Computed values

crystal  space group  system  theory  remark  result
Sr2SmSbO6  P21/c  (001) surface, ending in 2 O over SmSb, from the bulk band edges  r2SCAN  4f levels left out  electron affinity 1.13 eV
bismuthinite (Bi2S3)  Pnma  (201) surface, ending in S over 2 Bi  r2SCAN+rVV10  -  outer atoms move out from slab middle (S) -0.09 Å
(111)-oriented ScHfCoIr surface  #216  Co-terminated, with Hf beneath  r2SCAN  -  work function 3.70 eV
Al2TeSe2  I41md  Te on Al's site  r2SCAN+rVV10 with HSE06 band edges  further charges may be stable  transition level above valence band (0/-1) 1.36 eV; transition level below conduction band (0/-1) 1.93 eV; transition level above valence band (-1/-3) 2.01 eV; transition level below conduction band (-1/-3) 1.27 eV